W8Hg (I4/mmm) / HISS / density of states N(E) averaged over approximately EF ± 0.2 eV: 0.499 states/eV per atom